Simulation summary

compound  case  method  remark  minimum Mo(molecule)–Ir(surface) distance [Å]  minimum Cl(molecule)–Ir(surface) distance [Å]  minimum O(molecule)–Ir(surface) distance [Å]  maximum relative elongation of the molecule's Mo–Cl bonds on adsorption [%]  net charge of the adsorbed molecule by Bader charge analysis [e]
clean (111) surface of iridium  MoO2Cl2 adsorbed, surface cell area 1.02 nm²  r2SCAN+rVV10  the adsorbed molecule has a nearly broken bond  2.45  2.38  2.05  21  -0.43